First-principles data

Task: estimate the DFT-r2SCAN result for Ba3AsPO8 (R3m) (+1.5% uniaxial strain along [0001]).
Answer: directional harmonic mean hole mass ⟨1/m$_{h}$*⟩⁻¹ 2.785 m0, elastic strain energy 1.122 meV per atom and uniaxial stress σ (positive in tension) 1.761 GPa

Q: What does PET-OMat-S (machine-learned potential) give for KNaFeF4 (I4mm) (at 12 GPa)?
A: The volume is 12.7 A^3/atom.